monoclinic Y8Zn2In [C2/m], (110)-oriented surface, 4.8 Å slab / DFT (r2SCAN) / WF: 2.99 eV
tetragonal MgY2Au [P4/mmm], (110)-oriented surface, 7.8 Å slab / DFT-PBEsol / WF: 3.61 eV
MgNi2Si2, (100)-cut slab, ca. 11 Å thick, in the ordered crystal's own setting, outermost Mg sites occupied by Sc / DFT-PBEsol / WF: 4.58 eV
D023 MgAg3 [I4/mmm], (100) surface, 10.2 Å film / SCAN+rVV10 / WF: 4.15 eV